Calculated properties

formula, space group, case, measured, theory, ionization potential [eV]
CaWO4, I41/a, "(101) surface, 4.7 Å film", -, HISS, 9.01
Ga4BAs4Sb, R3m, "(11-20) surface, 5.9 Å film", -, DFT (PBEsol), 4.74
Ag3BrI2(010), Imm2, thickness t = 13.5 Å, -, r2SCAN meta-GGA, 6.17
Ba4SbBr5, C2/m, "(110) surface, 4.7 Å film", -, r2SCAN meta-GGA, 3.92
CdHgS2, R3m, "(11-20) surface, 4.1 Å film", -, SCAN, 5.99
SrHOCl(11-20), P6_3mc, thickness t = 6.2 Å, -, r2SCAN meta-GGA, 5.90
scandium sesquitelluride(100), Fddd, thickness t = 8.1 Å, -, DFT (PBEsol), 4.81
Al2InNAs2(11-20), P3m1, thickness t = 7.7 Å, -, TASK, 5.54
germanium oxide(010), Cc, thickness t = 4.5 Å, -, r2SCAN meta-GGA, 8.65
Ga4NP2Sb, P3m1, "(11-20) surface, 9.5 Å film", -, BLYP, 4.26
Ag2TeI4(100), I4/m, thickness t = 12.0 Å, -, HSE06 hybrid DFT, 6.76
RbMnO4, Pnma, "(001) surface, 7.6 Å film", -, r²SCAN+SOC, 7.79
VBaAs2O8(100), C2/m, thickness t = 8.2 Å, -, HSE06 hybrid DFT, 7.43
K2Li2SnTe4, Fmm2, "(110) surface, 8.6 Å film", -, HSE06 hybrid DFT, 6.07
SiBiTe3, -, "neutral Si-on-Bi antisite in a sheet, 30-atom cell", -, HISS, 5.28
potassium gold telluride (KAuTe2), P4/mbm, "(100) surface, thickness t = 4.0 Å", -, WC, 4.95
potassium cyanide(010), Cc, thickness t = 10.9 Å, -, HSE06 hybrid DFT, 7.06
LiCl2, P-1, "(100) surface, 14.0 Å film", -, HISS, 8.69
beryllium cadmium oxide (BeCdO2), I-42d, "(110) surface, thickness t = 4.9 Å", -, DFT (PBEsol), 5.87
Ge5S2Se2Te(010), Cm, thickness t = 3.9 Å, -, r2SCAN meta-GGA, 5.05
CaHOF(100), Pmn2_1, thickness t = 5.3 Å, -, r²SCAN+rVV10, 5.34
gold aluminum sulfide (AuAlS2), R-3m, "(10-10) surface, thickness t = 10.2 Å", -, DFT (PBEsol), 5.69
Sr2AgBi, Fm-3m, "(110) surface, 11.2 Å film", -, r2SCAN meta-GGA, 2.97
LuSeO3F(010), P2_1/m, thickness t = 10.3 Å, -, DFT (PBEsol), 6.78
Ca6SeTe5(010), C2/m, thickness t = 6.6 Å, -, HSE06 hybrid DFT, 4.47
Ga2Se3, C2/m, "sheet, 1 layer", -, r2SCAN meta-GGA, 5.46
CdZn2Se3, Cc, "(010) surface, 6.1 Å film", -, r2SCAN meta-GGA, 5.82
CdCu2SiS4(100), I-42m, thickness t = 8.1 Å, -, r²SCAN+SOC, 5.75
indium rhodium bromide (InRhBr6), C2, "free-standing 2D crystal, 1L", -, HSE06+D3, 7.65
kermesite (antimony oxysulfide), P-1, "free-standing 2D crystal, 1L", -, HSE06+D3(BJ), 5.85
zinc telluride(010), Pmmn, thickness t = 19.8 Å, ZnTe (phase not stated): ionisation energy 5.76 eV (photothreshold), r2SCAN meta-GGA, 5.28
rubidium sodium magnesium oxide (RbNaMgO2), C2/c, "(001) surface, thickness t = 9.3 Å", -, r²SCAN+D3(BJ), 3.64